{"formula": "VP2S6", "sg": "R3", "case": "sheet, 1 layer", "xc": "PBEsol+DMFT", "largest long-lived d-shell local moment in the paramagnetic state [μ_B]": 1.232, "instantaneous d-shell moment (maximum over sites) [μ_B]": 1.928, "quasiparticle mass enhancement factor m*/mb": 2.232}
{"formula": "Zr2TiVS8", "sg": "#164", "case": "Cl_S (site 1 of 4), 1 out of 24", "xc": "PBEsol+DMFT", "remark": "doubtful: the cells may differ in a second way, such as a distortion that only some of them made, so their differences needn't come from the stated change", "largest long-lived d-shell local moment in the paramagnetic state [μ_B]": 1.062, "instantaneous d-shell moment (maximum over sites) [μ_B]": 2.038}
{"formula": "Ti2Pt6Cu3Ag", "sg": "#8", "xc": "PBEsol+DMFT", "largest long-lived d-shell local moment in the paramagnetic state [μ_B]": 0.078, "instantaneous d-shell moment (maximum over sites) [μ_B]": 1.560, "quasiparticle mass enhancement factor m*/mb": 1.055}
{"formula": "FeIr2Rh", "sg": "#139", "case": "(100) facet, slab thickness = 7.6 Å", "xc": "PBEsol+DMFT", "largest long-lived d-shell local moment in the paramagnetic state [μ_B]": 2.708, "instantaneous d-shell moment (maximum over sites) [μ_B]": 2.899}
{"formula": "Cu2MnSiS4", "sg": "I-42m", "xc": "PBEsol+DMFT", "largest long-lived d-shell local moment in the paramagnetic state [μ_B]": 4.769, "instantaneous d-shell moment (maximum over sites) [μ_B]": 4.794}
{"formula": "Co7Ge4", "sg": "#187", "xc": "PBEsol+DMFT", "largest long-lived d-shell local moment in the paramagnetic state [μ_B]": 0.544, "instantaneous d-shell moment (maximum over sites) [μ_B]": 1.505}
{"formula": "NbMnFeAl", "sg": "F-43m", "case": "Ta substituting for Nb, 1 in 8", "xc": "PBEsol+DMFT", "largest long-lived d-shell local moment in the paramagnetic state [μ_B]": 1.380, "instantaneous d-shell moment (maximum over sites) [μ_B]": 2.324}
{"formula": "Mg2Ga2AlVS6Se2", "sg": "#8", "xc": "PBEsol+DMFT", "largest long-lived d-shell local moment in the paramagnetic state [μ_B]": 2.027, "instantaneous d-shell moment (maximum over sites) [μ_B]": 2.329}
{"formula": "Sc10In3Sb3", "sg": "P-62m", "case": "Ti substituting for Sc (next to 3 In, 3 Sb and 2 Sc), 1 in 20", "xc": "PBEsol+DMFT", "largest long-lived d-shell local moment in the paramagnetic state [μ_B]": 0.618, "instantaneous d-shell moment (maximum over sites) [μ_B]": 1.759}
{"formula": "MnZn3Te4", "sg": "#111", "case": "Sb_Te, 1 out of 16", "xc": "PBEsol+DMFT", "largest long-lived d-shell local moment in the paramagnetic state [μ_B]": 4.759, "instantaneous d-shell moment (maximum over sites) [μ_B]": 4.786}
{"formula": "ScRhPtZn", "sg": "F-43m", "xc": "PBEsol+DMFT", "largest long-lived d-shell local moment in the paramagnetic state [μ_B]": 0.057, "instantaneous d-shell moment (maximum over sites) [μ_B]": 1.122}
{"formula": "Zr2Co12P7", "sg": "#174", "case": "Se_P (site 1 of 3), 1 out of 14", "xc": "PBEsol+DMFT", "largest long-lived d-shell local moment in the paramagnetic state [μ_B]": 0.367, "instantaneous d-shell moment (maximum over sites) [μ_B]": 1.428}
{"formula": "CoCu2Al", "sg": "#160", "xc": "PBEsol+DMFT", "largest long-lived d-shell local moment in the paramagnetic state [μ_B]": 0.466, "instantaneous d-shell moment (maximum over sites) [μ_B]": 1.470, "quasiparticle mass enhancement factor m*/mb": 1.568}
{"formula": "La2Ru2Zn", "sg": "#71", "xc": "PBEsol+DMFT", "largest long-lived d-shell local moment in the paramagnetic state [μ_B]": 0.171, "instantaneous d-shell moment (maximum over sites) [μ_B]": 1.492, "quasiparticle mass enhancement factor m*/mb": 1.214}
{"formula": "Hf2VN3", "sg": "#164", "case": "Ti_V, 1 out of 4", "xc": "PBEsol+DMFT", "largest long-lived d-shell local moment in the paramagnetic state [μ_B]": 1.425, "instantaneous d-shell moment (maximum over sites) [μ_B]": 2.169}
{"formula": "ScBiRu2O6", "sg": "#146", "xc": "PBEsol+DMFT", "largest long-lived d-shell local moment in the paramagnetic state [μ_B]": 0.619, "instantaneous d-shell moment (maximum over sites) [μ_B]": 1.404}